{"formula": "CaZn", "sg": "#221", "case": "(110) slab, 15.3 Å film", "xc": "rev-vdW-DF2", "density of states within about 0.2 eV of the Fermi level [states/eV per atom]": 0.802}
{"formula": "LaPdNiGe2", "sg": "#129", "case": "(100) slab, 4.2 Å film", "xc": "PBEsol", "density of states within about 0.2 eV of the Fermi level [states/eV per atom]": 0.797}
{"formula": "Zr2Zn3", "sg": "#43", "xc": "optPBE-vdW", "density of states within about 0.2 eV of the Fermi level [states/eV per atom]": 0.988}
{"formula": "Co2Pt", "sg": "#139", "case": "(110) slab, 9.3 Å film", "xc": "HSE06", "density of states within about 0.2 eV of the Fermi level [states/eV per atom]": 0.331, "spin polarisation near the Fermi level [%]": -14.11, "largest spin moment on one atom [μB]": 2.337}